formula  space group  system  method  result
Si9C7  P3m1  at 2 GPa  HSE06  D(E) averaged from about 0.4 eV below to about 0.4 eV above E_F 0.153 states/eV per atom
PbCa2CuSi2O8  P-3m1  on the lattice of BaCa2CuSi2O8  MVS  D(E) averaged from about 0.4 eV below to about 0.4 eV above E_F 0.184 states/eV per atom; spin polarisation near the Fermi level -99.97 %; highest spin magnetic moment among all atomic sites 0.755 μ_B
Ru5Rh  C2/m  -2.4% biaxial strain in the (001) plane  r²SCAN  D(E) averaged from about 0.4 eV below to about 0.4 eV above E_F 0.815 states/eV per atom; half-trace of the in-plane stress tensor (compression negative) -16.99 GPa
MnFe11Pt4Pd2Ni2  I4mm  -  PBEsol  D(E) averaged from about 0.4 eV below to about 0.4 eV above E_F 0.990 states/eV per atom; spin polarisation near the Fermi level -24.52 %; highest spin magnetic moment among all atomic sites 2.944 μ_B